r²SCAN+rVV10 predicts that Mn single atom on defective free-standing 1H-MoSe2 monolayer with a seven-atom vacancy (1 Mo + its 6 Se neighbours) (at the transition state for passing through) has a d_min(Mn–Se) of 2.98 Å.